Simulation summary

| crystal | symmetry | system | theory | remark | result |
|---|---|---|---|---|---|
| rhombohedral HfNbC2 | R-3m, #166 | - | the Boltzmann equation for a metal (on r2SCAN's electron-phonon coupling, with PBEsol's spin-orbit correction) | - | electron λ_mfp(300 K) 5.0 nm; phonon-limited electrical resistivity at room temperature 21.97 micro-ohm cm; line resistivity at 8 nm linewidth and 300 K (square cross-section, r2SCAN with any spin-orbit coupling correction) 34.9 micro-ohm cm; r2SCAN Drude scattering time τ of electrons at room temperature, including any SOC correction 6.5 fs; resistivity anisotropy ρ_max/ρ_min (r2SCAN, with any spin-orbit correction) 1.14; phonon-limited resistivity at room temperature along the most conductive direction (r2SCAN, with any spin-orbit correction) 20.13 micro-ohm cm |
| tetragonal Cd4OF6 | P4_2/nmc, #137 | - | HSE06 | - | calculated energy gap 3.70 eV |
| triclinic Mg2Zr5O12 | P-1, #2 | - | r2SCAN+rVV10 | - | crystal density 5.24 g/cm^3; ΔE vs. competing phases 50 meV per atom; cohesive energy (E_coh) 7.15 eV per atom |
| orthorhombic Cr2SnTeO8 | Cmmm, #65 | temperature: 300 | HSE06 | without scattering by spins | lattice thermal conductivity (LTC) along the highest-LTC direction, HSE06-BTE, 300 K 50.18 W/mK; average isotopically pure lattice thermal conductivity at room temperature (BTE, HSE06) 39.04 W/mK; κph(300 K) along a from HSE06 Boltzmann transport calculations 36.09 W/mK; b-axis lattice thermal conductivity at room temperature (HSE06, phonon BTE) 26.38 W/mK; phonon thermal conductivity along c at room temperature from Boltzmann transport calculations with the HSE06 hybrid functional 50.18 W/mK |
| rhombohedral Rh2Sn3S3 | R-3, #148 | - | AMSET without the carriers' screening of phonons (r2SCAN's bands fitted to HSE06's, with spin-orbit coupling) | - | AMSET electron drift mobility at T = 600 K 9 cm2/V·s; AMSET-calculated power factor (PF) at 600 K, maximised over electron concentration 18.7 μW/(cm K²); AMSET thermopower at n = 10¹⁹ cm⁻³ and T = 600 K -528 μV/K; zT_max (n-type, 600 K, assumed κ_lat) 0.85; AMSET electron mobility along the second-best axis at 600 K 7 cm2/V·s; Fröhlich scattering rate for electrons in the pristine material at 600 K 97.5 per ps |
| orthorhombic Y3GaO6 | Cmc2_1, #36 | - | r2SCAN+rVV10 | - | crystal density 5.46 g/cm^3; ΔE vs. competing phases -2 meV per atom; cohesive energy (E_coh) 6.82 eV per atom |
| HgIn4As4Se | R3m | - | HSE06+D3 | - | total magnetic moment per atom 0.00 μB/atom |
| MgHgTe2 | R3m | - | r²SCAN | - | aa component of the lattice thermal conductivity tensor at room temperature (BTE with r2SCAN force constants) 2.01 W/mK; b-axis κl at room temperature obtained by solving the BTE with the r²SCAN functional 2.01 W/mK; κph ∥ c (300 K, BTE, r2SCAN) 1.32 W/mK; thermal-conductivity-weighted median phonon mean free path at room temperature from r2SCAN BTE calculations 22.6 nm; average LTC at room temperature excluding isotope scattering, from r2SCAN Boltzmann transport calculations 1.80 W/mK; four-phonon contribution to the total scattering rate of heat-carrying phonons at room temperature (BTE, r2SCAN) 31.1 % |
| triclinic Cu2ZnGeTeS3 | P1, #1 | - | HSE06 | - | calculated minimum direct energy gap 1.64 eV; crystal density 4.86 g/cm^3; ΔE vs. competing phases 41 meV per atom |
| cubic Fe3Si | Pm-3n, #223 | - | r2SCAN, with independent particles | - | k_film(193 nm) 1.78; thin-film refractive index (n) at λ = 193 nm 1.96; film thickness required to reach an optical density of 3 at 193 nm 60 nm |
| trigonal BaGe4O9 | P321, #150 | - | r2SCAN with the gap of HSE06, with independent particles | - | largest principal refractive index in the long-wavelength limit 1.76; single-oscillator energy E0 11.5 eV |
| monoclinic Ca2Ir2Si2B | C2/m, #12 | - | r2SCAN, quasi-harmonic to first order | - | r²SCAN orientation-averaged coefficient of linear thermal expansion at room temperature 9.0 ppm/K; r2SCAN average linear TEC in the range 300–1000 K 9.67 ppm/K; Grüneisen γ (300 K, r²SCAN) 1.32; r2SCAN thermal pressure coefficient at room temperature 2.65 MPa/K |